- silicon-rich a-SiN:H ([H] = 13 at.%, cell composition Si52N56H16), reaction Si-Si + H2O → Si-OH + H-Si of one molecule with one Si-Si bond, at one 2.58 Å bond picked as typical, with the attacked Si bonded to 3 N and 1 Si, and the leaving Si to 3 N and 1 Si at angles of 100°, 117° and 123° to the bond: r2SCAN on r2SCAN+rVV10 geometries (remark: the same calculation in r2SCAN+rVV10 missed its lab check on reaction energies; the glass is a bond-switching model; other bonds change too) reaction energy (from the free gas and the empty glass, negative if favourable) 0.42 eV
- gas-phase reaction WCl5(OMe) → WCl5 + OMe: a collision-limit estimate on ωB97M-V//PBE0-D3(BJ) (remark: not checked against measurements; unsure, as CCSD(T) disagrees; spin-orbit coupling is treated only roughly) log10 of an upper bound on the high-pressure rate constant in s⁻¹ (200 °C) -8.1, log10 of an upper bound on the high-pressure rate constant in s⁻¹ (300 °C) -3.4, log10 of an upper bound on the high-pressure rate constant in s⁻¹ (400 °C) -0.2
- adsorbate-free Ru (0001) facet, surface Ru atom (bonded to H and 9 Ru; level with the adsorbate-free surface's top heavy atom; one of 2 alike) beside reacted SiH2(NMe2)2 (split into C4H13N2Si (on Ru) and H (on Ru)), coverage 0.99 per nm²: PBEsol ΔSCF on r2SCAN+rVV10 geometries (remark: its lab check passed, but had no case like this; other products may be lower) core-level Ru 3d5/2 binding energy (from the Fermi level, calibrated to one measured line) 279.70 eV, core-level Ru 3d5/2 binding-energy shift (relative to the substrate's own line) -0.29 eV
- H-passivated Si(001)-(2×1), reaction PH3(g) + H* → PH2* + H2(g) (exchange with a surface group; the two bonds swap partners) at a surface Ge atom next to Si, 2.36 nm² cell: transition-state theory on ωB97M-V//r2SCAN+rVV10 (remark: not checked against measurements) log10 of the rate of crossing the barrier in s⁻¹ (from the gas at 1 Torr, per free site, 400 °C) -14.4, log10 of the rate of crossing the barrier in s⁻¹ (from the gas at 1 Torr, per free site, 600 °C) -10.3, log10 of the rate of crossing the barrier in s⁻¹ (from the gas at 1 Torr, per free site, 800 °C) -7.7, log10 of the rate of crossing the barrier in s⁻¹ (from the gas at 1 Torr, per free site, 1000 °C) -5.8, log10 of the rate constant of crossing the barrier in s⁻¹ (from the adsorbed state, 400 °C) -6.7, log10 of the rate constant of crossing the barrier in s⁻¹ (from the adsorbed state, 600 °C) -2.4
- a-InGaZnO4 (6.9 OH/nm²), surface Ga atom (bonded to 3 O, and to F of the adsorbate; 1.4 Å below the adsorbate-free surface's top heavy atom) beside intact adsorbed BF3, coverage 0.86 per nm²: r2SCAN ΔSCF on r2SCAN+rVV10 geometries (remark: its lab check passed, but had no case like this; one small patch, and a learned potential made the glass; the surface is metastable, as it has a lower form; partly dissociated, with a bond stretched by over 18%; its calibration, in a metal, may not carry over; a bond of the surface opens) core-level Ga 2p3/2 binding energy (from the vacuum level of the adsorbate-free surface, calibrated to one measured line) 1122.77 eV
- PtAl (No. 198), free-standing [111] NW (diameter 0.42 nm), 8 atoms per repeat, as Al4Pt4: PBEsol on rescaled r2SCAN geometries (remark: not checked against measurements; partly reconstructed from the ideal cut) excess energy over the bulk crystal (0 K) 1.894 eV/atom, excess energy per nominal surface area (0 K) 2.20 J/m²
- bare (0001) face of cobalt, butanal adsorbed, 0.84 nm² cell, gas at 10 Pa: transition-state theory on optB88-vdW//r2SCAN+rVV10 (remark: not checked against measurements) log10 of the equilibrium fractional coverage by the intact molecule, ignoring reactions (250 °C) -4.2
- isolated slab with 3 metal-atom layers built from bulk P21/c ZrO2 in the (111) orientation, with 4 H2O taken up on each face per 49 Å² cell: LDA on r2SCAN+rVV10 geometries (remark: the same calculation in r2SCAN+rVV10 missed its lab check) surface energy (mean of both faces, relative to the crystal and free H2O at 0 K) -0.5 J/m², energy change from the bare film (per H2O taken up, negative if favorable) -1.556 eV
- low quartz (silica), C_Si–N_O center, charge 0, C1 symmetry, atom: the defect's C, with 3 O and 1 N as neighbours: DFT-r2SCAN on-site force constant (stiffest axis, with all other atoms held) 42.0 eV/Å², on-site force constant (middle axis, with all other atoms held) 37.3 eV/Å², on-site force constant (softest axis, with all other atoms held) 31.8 eV/Å²
- AlN(10-10), outermost Al atoms each bonded to one NH2, outermost N atoms each bonded to one H, reaction N-H* + TiCl4 → N-TiCl3* + HCl (first ligand exchange), 0.93 nm² cell: transition-state theory on ωB97M-V//r2SCAN+rVV10 (remark: r2SCAN+rVV10 missed its lab check on barriers; other bonds change too; the products lie above the transition state) log10 of the rate constant of crossing the barrier in s⁻¹ (from the adsorbed state, 100 °C) 4.1, log10 of the rate constant of crossing the barrier in s⁻¹ (from the adsorbed state, 200 °C) 5.8, log10 of the rate constant of crossing the barrier in s⁻¹ (from the adsorbed state, 300 °C) 7.0, log10 of the rate constant of crossing the barrier in s⁻¹ (from the adsorbed state, 400 °C) 7.8
- amorphous oxide of Ga and Zn in the atomic ratio 2:1, Ga atom (bonded to 4 O and 1 H; to 4 O without the defect; 1.87 Å from the defect) at an O vacancy holding two H (charge 0; as two H on metals; the missing O was bonded to 3 Ga; nearest metals Ga at 1.6 Å, Ga at 2.2 Å, Ga at 3.1 Å, Zn at 3.2 Å and Ga at 3.3 Å): DFT-r2SCAN (remark: such values missed their lab check; a learned potential made the glass; the sign means little, as η is near 1) quadrupole coupling C_Q of ⁷¹Ga -26.4 MHz, field-gradient asymmetry η 0.92
- tantalum (No. 229), in hydrostatic tension: DFT-r2SCAN (remark: past the first instability in r2SCAN) stiffness of the softest long-wavelength acoustic wave (at 8% mean linear strain) 20.7 GPa, stiffness of the softest long-wavelength acoustic wave (at 14% mean linear strain) 7.3 GPa
- 2H-MoS2 (P63/mmc), Pt on Mo's site: DD-RSH-CAM distance from the Pt atom to its nearest neighbour, S (charge -2) 2.30 Å, displacement of the Pt atom from the lattice site (charge -2) 0.65 Å
- fluorine incorporated in place of oxygen in an amorphous In-Zn-O network (In-to-Zn ratio of 1 to 5), at an O site originally bonded to Zn at 1.96 Å, Zn at 1.99 Å, Zn at 2.01 Å, Zn at 2.09 Å, Fermi level at the conduction band minimum, against ½F2 and ½O2: DFT-HSE06 (remark: a learned potential made the glass; not checked against measurements; one site in one model) formation energy (charge +1) -1.06 eV
- the gas-phase reaction SiCl3(hmds) → SiCl3 + hmds, hmds: bis(trimethylsilyl)amido: a collision-limit estimate on r2SCAN-D4//PBE0-D3(BJ) (remark: not checked against measurements) log10 of an upper bound on the high-pressure rate constant in s⁻¹ (200 °C) -26.0, log10 of an upper bound on the high-pressure rate constant in s⁻¹ (300 °C) -17.7, log10 of an upper bound on the high-pressure rate constant in s⁻¹ (400 °C) -11.9
- W(110)/m-HfO2(010)/W(110) (+5.6 O/nm²), O atom (bonded to 3 W at 2.21 to 2.40 Å and 2 Hf at 2.29 to 2.36 Å; 1.5 Å into the monoclinic HfO2(010) from the electrode's outer plane) in a stack: PBEsol ΔSCF on r2SCAN geometries (remark: atoms' shifts narrowly missed their lab check; one small model of the interface; the shift's zero is unsure by a few tenths of an eV) core-level O 1s binding-energy shift (relative to the mean line 3 to 5.5 Å from the metal in the monoclinic HfO2(010)) 0.25 eV, initial-state part of the O 1s shift (relative to the mean line 3 to 5.5 Å from the metal in the monoclinic HfO2(010)) 1.12 eV, final-state (screening) part of the O 1s shift (relative to the mean line 3 to 5.5 Å from the metal in the monoclinic HfO2(010)) -0.87 eV
- bare (110) face of tungsten, reaction MoCl5 → MoCl4* + Cl* at a full inhibitor layer of 1-hexyne (bound by BuCCH → C6H9* + ½ H2; 5.4 per nm²), 1.48 nm² cell: rev-vdW-DF2//r2SCAN+rVV10 (remark: not checked against measurements; an unconfirmed saddle; the top may be a constrained point on the way into the layer) transition-state energy (relative to the separated reactants) 0.82 eV, shift of the transition-state energy by the inhibitor (inhibited less uninhibited surface, each at its best site) 6.96 eV
- 3C-SiC (F-43m), interstitial H, with the pure elements as reservoirs: DFT-HSE06 (remark: not checked against measurements) formation energy with Fermi level in mid gap 1.70 eV, most stable charge with Fermi level in mid gap 1 e, formation energy with Fermi level at valence band top (charge +1) 0.59 eV, formation energy with Fermi level at valence band top (charge -1) 4.09 eV
- Langmuir–Hinshelwood step H* + TiF4* → TiF3* + HF* over silicon-terminated C49-TiSi2(021) (a < c < b cell): harmonic transition-state theory on r2SCAN+rVV10//rev-vdW-DF2 (remark: the same calculation in rev-vdW-DF2 missed its lab check on barriers; the surface itself rearranges; only an estimate, as no saddle converged) log10 of the backward rate constant in s⁻¹ (300 °C, per site at unit coverages) 2.8
- surface reaction SiClI2_ads → SiClI_ads + I_ads on tetragonal MoSi2(110) terminated by both Mo and Si atoms: harmonic transition-state theory on r2SCAN+rVV10//rev-vdW-DF2 (remark: the same calculation in rev-vdW-DF2 missed its lab check on barriers; further bonds break past the saddle) log10 of the forward rate constant in s⁻¹ (200 °C) 10.8, log10 of the forward rate constant in s⁻¹ (300 °C) 11.1, log10 of the forward rate constant in s⁻¹ (400 °C) 11.3, log10 of the backward rate constant in s⁻¹ (300 °C, per site at unit coverages) 12.4
- TiO2:Zr (rutile, 1 Zr_Ti in 8 f.u.), (001) film at 0% biaxial strain, space group C2/m: r2SCAN+rVV10 (remark: not checked against measurements) strain energy relative to the stress-free cell 0.0 meV per formula unit, mean in-plane stress (positive if tensile) 0.0 GPa
- Mg-doped antipolar orthorhombic Pbca Hf0.5Zr0.5O2 with 3.12% Mg on the cation sites and 1.56% charge-compensating O vacancies on the O sites, clamped to the polar phase's (001) plane at 0% biaxial strain, in its own lowest orientation, one quasi-random Zr16Hf15MgO63 cell: HSE06 on r2SCAN+rVV10 geometries (remark: not checked against measurements) computed band gap (counting any defect levels) 5.4 eV
- hydrogen interstitial (H_i) in a-In-Ga-Zn-O with In:Ga:Zn = 1:2:1, Fermi level at the conduction band minimum, against ½H2: HISS (remark: a learned potential made the glass; not checked against measurements; some of its traps are shallow in r2SCAN, and may ionise in a larger cell) standard deviation over sites of the formation energy (charge -1) 0.40 eV
- gas-phase reaction Te(NEtMe)2 → Te(NHMe)(NEtMe) + C2H4: ωB97M(2)//PBE0-D3(BJ) (remark: not checked against measurements) activation enthalpy at 298 K (one step) 267.1 kJ/mol
- In-Ga-Zn oxide (amorphous, 1:4:1 metal atomic ratio), O atom (bonded to 1 In and 2 Ga; 2.68 Å from the defect) at interstitial H (charge +1; as a hydroxyl; nearest metals In at 2.4 Å, Ga at 2.5 Å, Ga at 2.6 Å, Ga at 2.8 Å and Ga at 3.0 Å): DFT-r2SCAN (remark: not checked against measurements; a learned potential made the glass; without the cell's charged background, about 0.2 eV higher per unit of positive charge; with the core hole its sign may differ) initial-state O 1s binding-energy shift (relative to its element's mean in the defect-free film) 0.15 eV, initial-state O 1s binding-energy shift (relative to the same atom without the defect) 0.35 eV
- reaction Ni(CH2CHCH2)Cp(g) + Si2H6(g) → NiSi2(s) + 4 C2H2(g) + 4 H2(g): r2SCAN+rVV10//rev-vdW-DF2 (remark: this method missed its lab check, putting depositions too far uphill) electronic reaction energy 7.17 eV, reaction free energy with each gas at 1 bar (200 °C) 2.68 eV, reaction free energy with each gas at 1 bar (300 °C) 1.88 eV, reaction free energy with each gas at 1 bar (400 °C) 1.06 eV
- the reaction CH3NC* → CH2NC* + H* on Al/Ir-terminated IrAl(110): r2SCAN+rVV10//rev-vdW-DF2 (remark: not checked against measurements) reaction energy (each species adsorbed separately) 0.20 eV
- gas-phase reaction Ir(triaz)3 → Ir(triaz)2 + triaz, triaz: 1,3-diisopropyltriazenido: r2SCAN-D4//PBE0-D3(BJ) (remark: not checked against measurements) bond dissociation enthalpy at 298 K 268.2 kJ/mol
- zinc-blende AlAs (F-43m), Ge on As's site: DFT-r2SCAN (remark: the spin is unsure) unpaired electrons (charge +1) 2, unpaired electrons (charge 0) 1, unpaired electrons (charge -1) 0.0, local moment on the Ge atom (charge +1, in its PAW sphere) 0.35 μB
- Cl⁺ fragment ion production via e⁻ + FeCl2(CO)4 → FeCl(CO)4 + Cl⁺ + 2e⁻ in the gas phase: r2SCAN-D4//ωB97X-D3(BJ) (remark: not checked against measurements; the double hybrid and the other functionals disagree) thermochemical threshold energy at 0 K 15.36 eV
- HexSH adsorbed on Si(100)-(2×1), with one H on each dimer atom, coverage 0.85 per nm², intact: HSE06-D3//r2SCAN+rVV10 (remark: not checked against measurements) adsorption energy (negative if bound) -0.57 eV
- splitting of the germanium–hydrogen bond of GeH(SiH3)F–H (a cluster mimicking SiGe) by HF dissolved in water, 3 further explicit waters, etchant at 1 mol/L, associative path: DLPNO-CCSD(T)/CBS//B3LYP-D4 plus ωB97M-V/SMD solvation (remark: this method missed its lab check; in ωB97M-V/SMD it lies below a neighboring minimum, so is no barrier from that side) Gibbs energy of the first transition state relative to the separated reactants (Ge-F forms and 2 H transfers, 25 °C) 54.2 kJ/mol